Simulation summary

Task: estimate the hybrid DFT (HSE06) result for interstitial O near the interface of Al2O3 on Ga-terminated GaAs(001) (2.4 Å into the GaAs from interface 2, the lower cation-terminated (001) face of GaAs against Al2O3, bonded to 1 As + 1 Ga at charge 0, bonded to 4 Ga at charge -2) (remark: one site in one model; one charge is only metastable; its depth differs with its charge; this method missed its lab check).
Answer: (0/-1) charge transition level above the VBM of GaAs 2.84 eV, E_c − E(0/-1), GaAs -1.59 eV, (0/-1) charge transition level above the a-Al2O3 VBM 5.61 eV, energy from the 0/-1 transition level up to the amorphous Al2O3 CBM -0.18 eV, (0/-2) charge transition level above the VBM of GaAs 1.49 eV and E_c − E(0/-2), GaAs -0.24 eV